Computed values

We ran DFT (PBE) on the +1.5%-strained H3C–Si(O)–S–Si–OH dimer surface and found that its strain and steric energy is 0.95 eV per dimer and its IE is 4.22 eV.
When a −1.35% strained surface of NC–Si–CH2–Si–NH2 dimers is calculated with DFT (PBE), the strain and steric energy is 0.64 eV per dimer and the IE is 5.67 eV.
We ran DFT (PBE) on the H2N–Si–O–Si(O)(O)–CCH surface dimer under +1% strain and found that its strain and steric energy is 0.43 eV per dimer and its IE is 3.66 eV.
We ran DFT (PBE) on the +1%-strained H2N–Si(O)–O–Si–OH dimer surface and found that its strain and steric energy is 0.15 eV per dimer and its IE is 4.39 eV.
We ran DFT (PBE) on Cl–Si(O)–S–Si–OH dimers at +0.5% strain and found that its strain and steric energy is 1.04 eV per dimer and its IE is 5.84 eV.
We ran DFT (PBE) on the HO–Si–Si(O)–Cl surface dimer and found that its strain and steric energy is 0.98 eV per dimer.
We ran DFT (PBE) on the Cl–Si(O)–Si–Br dimer structure subjected to +0.9% applied strain and found that its strain and steric energy is 0.97 eV per dimer and its IE is 5.56 eV.
We ran DFT (PBE) on the oxygen-bridged dimer NC–Si(NH)–O–Si–Cl on a surface strained by −1% and found that its strain and steric energy is 1.25 eV per dimer.
When H–Si–Si(O)–F surface dimer (ε = −0.5%) is calculated with DFT (PBE), the strain and steric energy is 0.93 eV per dimer and the IE is 5.71 eV.
We ran DFT (PBE) on the Si–CH2–Si(O) dimer with HO– (left) and –OH (right) terminal groups and found that its strain and steric energy is 0.61 eV per dimer and its IE is 5.24 eV.
When H–Si(NH)–O–Si–OH dimers at +2% strain is calculated with DFT (PBE), the strain and steric energy is 0.63 eV per dimer.
We ran DFT (PBE) on H–Si(O)–NH–Si(O)–F dimers at −1% strain and found that its strain and steric energy is 1.58 eV per dimer and its IE is 4.73 eV.